Calculated properties

PBE run on BeCoFeSi (F-43m, #216), (110) surface plane, 3.8 Å thick film (remark: doubtful) finished: mean density of states in a window of roughly ±0.2 eV centred on EF = 1.474 states/eV per atom
r2SCAN run on hcp Hf (P63/mmc) finished: mean density of states in a window of roughly ±0.2 eV centred on EF = 0.646 states/eV per atom, ⟨vF⟩ = 4.664 10⁵ m/s
r2SCAN run on K2PPb3 (R-3m, #166) finished: formation energy from the elements = -0.20 eV/atom
PBE run on Fe (I4/mmm), Al substituting for Fe, 1 in 32 finished: a = 2.426 Å, c-axis lattice parameter = 3.697 Å, avg. dopant–NN distance (12 neighbors) = 2.538 Å, ΔV/V (per-atom volumes) = 0.941 %
LDA run on MoSe2Te2W (P3m1, #156), Sb(W) center (next to 6 Se), doped with 16.7% antimony (remark: doubtful) finished: cell spin magnetic moment = 0.020 μ_B, maximum local spin moment = 0.006 μ_B
PBEsol run on Cr2In (I4/mmm, #139) finished: formation energy from the elements = 0.27 eV/atom
r2SCAN+D3(BJ) run on CdI2-type MgI2 (P-3m1) finished: theoretical bandgap energy = 4.11 eV
PBE run on B2 TiRu (Pm-3m), (110) surface, 12.9 Å film finished: mean density of states in a window of roughly ±0.2 eV centred on EF = 0.615 states/eV per atom
PBE run on Ga3Ta2, slab model of the (100) surface, t_film ≈ 10 Å, surface ∥ parent {310}_cubic finished: workfunction = 4.18 eV
rev-vdW-DF2 run on MoSeTe (P-6m2, #187), As(Se) center, doped with 25% arsenic (remark: doubtful) finished: cell spin magnetic moment = 0.242 μ_B, maximum local spin moment = 0.138 μ_B
r2SCAN+D3(BJ) run on Bi3Ga5P2 (Imm2, #44) finished: mean density of states in a window of roughly ±0.4 eV centred on EF = 0.074 states/eV per atom
PBEsol run on Ge3SiSn2 (P3m1, #156) finished: a = 4.197 Å, c-axis lattice parameter = 10.27 Å, density ρ = 5.123 g/cm^3, nearest-neighbor distance averaged over all atoms = 2.487 Å, shortest distance between non-H atoms = 2.410 Å